Simulation summary

ordered Ba0.5Sr0.5Zr0.5Ti0.5O3 (Pmmm)
functional: SCAN
remark: doubtful: it includes the strain energy of another functional's geometry
mixing energy relative to Ba2ZrTiO6 and Sr2ZrTiO6 in the P4/mmm structure: 3.327 meV/atom